DFT results

DFT-LDA predicts that a (10-10)-oriented surface of Co2NiSi6 [P-3m1] (9.8 Å thin film) has a N(E) within ~0.2 eV of EF of 0.381 states/eV per atom.

DFT (PBEsol) gives the (100) surface of ZrTiSi2 [Pmn21] (5.6 Å film) a N(E) within ~0.2 eV of EF of 0.553 states/eV per atom.

DFT (PBEsol) gives a (110) slab of lanthanum monoselenide (roughly 8 angstroms thick) a N(E) within ~0.2 eV of EF of 0.622 states/eV per atom.

r2SCAN+D3(BJ) predicts that a (100)-oriented surface of D023 zirconium trialuminide [I4/mmm] (8.0 Å thin film) has a N(E) within ~0.2 eV of EF of 0.466 states/eV per atom.

r2SCAN meta-GGA gives In [I4/mmm] a N(E) within ~0.2 eV of EF of 0.430 states/eV per atom and a Fermi velocity averaged over the Fermi surface of 15.73 10⁵ m/s.

r2SCAN meta-GGA predicts that a (10-10)-oriented surface of hcp palladium (4.8 Å thin film) has a N(E) within ~0.2 eV of EF of 1.716 states/eV per atom.

revPBE predicts that a (11-20)-oriented surface of sudburyite (palladium antimonide) [P6_3/mmc] (4.1 Å thin film) (remark: doubtful) has a N(E) within ~0.2 eV of EF of 0.501 states/eV per atom.

PW91 predicts that NiCo2Ge2 [P3m1] has a N(E) within ~0.2 eV of EF of 0.833 states/eV per atom.